Compound	Space group	Case	Method	IP [eV]
(010) ZnLi2GeO4 surface	Pmn21	11.0 Å film	vdW-DF2	6.56
(100) PbB2Se4 surface	I422	14.8 Å film	hybrid DFT (HSE06)	6.05